Computed values

We ran PBEsol at r²SCAN's lattice on the Be–Al complex (Be_i–Al_Ga) in wurtzite gallium nitride [P6_3mc] (charge +2, Cs symmetry, local vibrational mode: the 2nd highest of 10 found about its light atoms) (remark: further local modes may be missing) and found that its harmonic vibrational wavenumber is 809 1/cm. We ran PBEsol on the band of the rock of SiH3 bonded to O (2 modes per cell) at the reacting site before the step O-H* + O-SiH3* → (O)2SiH2* + H2 (earlier: SiH3(NiPr2) binds at O-H and loses NiPr2 as HNiPr2) on amorphous InGaZnO4 with 6.9 OH per nm² (1.2 nm² cell) (remark: such values missed their lab check in r2SCAN+rVV10; one small patch, and a learned potential made the glass) and found that its harmonic freq. (intensity-weighted avg.) is 694 1/cm. When the N–Mg complex (NO–MgHf) in HZO (HfZrO4) [Pc] (polar orthorhombic phase, Hf and Zr in alternate (001) planes, charge +3, at a 3-fold site of O, C1 symmetry, local vibrational mode: the highest of 3) is calculated with r²SCAN (remark: its lab check passed, but had no case like this), the harmonic vibrational wavenumber is 1302 1/cm and the harmonic wavenumber after ¹⁴N → ¹⁵N isotopic substitution at the defect N atom is 1278 1/cm. We ran rev-vdW-DF2 on the band of the Zn-O stretch of O bonded to Hf and Zn (mixed with the Zn-O stretch of OH bonded to Hf and Zn; one mode per cell) at the reacting site after the step O-H* + HfCl4 → O-HfCl3* + HCl on OH-terminated wurtzite ZnO(0001) (5.6 bridging OH nm⁻²) (simulation cell of 1.1 nm²) (remark: such values missed their lab check in r2SCAN+rVV10; the slab has an unscreened polarization field; the product may have lower forms) and found that its ω_harm is 448 1/cm. When the band of the O-H stretch of weakly hydrogen-bonded OH bonded to Si (2 modes per cell) at the reacting site before the step O-H* + O-MoOCl3* → (O)2MoOCl2* + HCl (earlier: MoOCl4 binds at O-H and loses Cl as HCl) on amorphous SiO2 with 4.1 OH per nm² (1.5 nm² cell) is calculated with PBEsol (remark: such values missed their lab check in r2SCAN+rVV10; one small patch, and a learned potential made the glass), the harmonic freq. (intensity-weighted avg.) is 3568 1/cm. We ran PBEsol on the band of the Si-N stretch of NH2 bonded to Si (3 modes per cell) at the reacting site before the step N-H* + SiMe3(NMe2) → N-SiMe3* + HNMe2 on Si(100)-(2×1) surface made up of H–Si–Si–NH2 dimers with all NH2 groups on one side of the row (simulation cell of 1.2 nm²) and found that its harmonic freq. (intensity-weighted avg.) is 797 1/cm. We ran PBEsol on the band of the skeletal bend at C bonded to Mo and O (mixed with the skeletal bend at Mo bonded to three Al and five C; the 2nd highest in wavenumber of 4 such; 4 modes per cell) at the reacting site after the step Mo(CO)6 → Mo(CO)5* + CO* on bare Al(111) (1.1 nm² cell) (remark: such values missed their lab check in r2SCAN+rVV10; the product may have lower forms) and found that its harmonic freq. (intensity-weighted avg.) is 476 1/cm. We ran RPBE at r²SCAN's lattice on Te on P's site next to interstitial H in zinc-blende GaP [F-43m] (charge 0, C3v symmetry, local vibrational mode: the 2nd highest of 2, a bend or wag of H across its bond to Ga, 2-fold degenerate) (remark: the cell may be too small) and found that its harmonic vibrational frequency (64-site supercell, single k-point) is 813 1/cm.